Simulation summary

amorphous InGaZnO4, Ga atom (bonded to 4 O; 2.73 Å from the defect) at interstitial H (charge -1; as a hydroxyl; nearest metals Zn at 2.4 Å, Ga at 2.5 Å, Ga at 2.7 Å, Zn at 2.9 Å and Zn at 2.9 Å)
functional: r2SCAN
remark: not checked against measurements; a learned potential made the glass; it may ionize in a larger cell; metals trap two of the electrons, and in HSE06 such forms are almost never as stable as charge +1; without the cell's charged background, about 0.2 eV higher per unit of positive charge; with the core hole its sign may differ
initial-state Ga 1s binding-energy shift (relative to its element's mean in the defect-free film): 0.15 eV
initial-state Ga 1s binding-energy shift (relative to the same atom without the defect): 0.30 eV